GaTi8N4 (I4/m) | r2SCAN meta-GGA | ρ_calc 5.20 g/cc | energy relative to competing phases 49 meV/atom | atomization energy per atom 5.96 eV atom⁻¹ | DOS at the Fermi level 0.51 per eV per atom
SrReO4(001) surface (I41/a) | r2SCAN meta-GGA (remark: on (001), next to O and Re) | r2SCAN final-state (FS) energy of H2 split into neighbouring adsorbates 0.64 eV
SrZnBeO3 (Cc) | r2SCAN meta-GGA | magnetic moment per atom 0.0 μ_B/atom
Sc3Pt7Si4 (C2/m) | r2SCAN meta-GGA | formation energy per atom -1.1 eV atom⁻¹
Ta2Mo2O11 (R-3m) | r2SCAN+rVV10 | V/N 15 Å³ per atom
CuGa3O5 (P-6m2) | r2SCAN+U+rVV10 | K_0 200 GPa
Cd2Al2C(01-18) surface (R-3m) | r2SCAN meta-GGA | E_surf 0.8 J/m^2
RbTiO2 (R-3m) | r2SCAN meta-GGA (remark: the magnetic order is undecided) | magnetic moment per atom 0.0 μ_B/atom
Hg2CdTeS2 (Cc) | r2SCAN+rVV10 | magnetic moment per atom 0.0 μ_B/atom
HfFeSi2(001) surface (Pbam) | r2SCAN meta-GGA | E_surf 1.9 J/m^2
RbTcO4 (Pbcn) | r2SCAN+rVV10 | rigidity modulus 7 GPa | tensile modulus 19 GPa
RbGaPo2 (C2/c) | r2SCAN meta-GGA | V/N 42 Å³ per atom
Fe4GaAl3 (Cmmm) | r2SCAN meta-GGA | magnetic moment per atom 0.0 μ_B/atom
Sr4HfIr2TaO12(11-2) surface (P-1) | r2SCAN meta-GGA | E_surf 1.5 J/m^2
CaAu5 (P6/mmm) | r2SCAN with the RPA's correction | average E_f of a set of vacancies after RPA correction 0.94 eV
Li7TlGa8Te16 (P-4) | r2SCAN meta-GGA | formation energy per atom -0.7 eV atom⁻¹
AgAuSe (C2/m) | r2SCAN meta-GGA | rigidity modulus 10 GPa | tensile modulus 28 GPa
NaPt2Al (P4/mmm) | r2SCAN+rVV10 | ρ_calc 11.49 g/cc | energy relative to competing phases -1 meV/atom | atomization energy per atom 5.01 eV atom⁻¹ | DOS at the Fermi level 0.25 per eV per atom
AlTaMoO6 (Cmmm) | r2SCAN+rVV10 | magnetic moment per atom 0.0 μ_B/atom
LiOH·H2O (Ama2) | r2SCAN+rVV10 | formation energy per atom -1.4 eV atom⁻¹ [expt.: LiOH(H2O) (C2/m): formation enthalpy = -188.77 kcal/mol (single crystal, 298 K)]
pyrochlore neodymium iridate, neutral missing O atom (VO), O-rich | r2SCAN meta-GGA | formation energy 4.2 eV
Pt3AsTe2(100) surface (Cmcm) | r2SCAN meta-GGA | E_surf 0.2 J/m^2
Al2WO6 (P42/mnm) | HSE06 hybrid DFT | calculated minimum direct band gap 3.05 eV
ordered ZnBe2Se0.5S2.5 (Cm) | HSE06 with spin-orbit coupling where it matters, at 300 K | valence-band DOS effective mass m_d* from HSE06 0.72 m0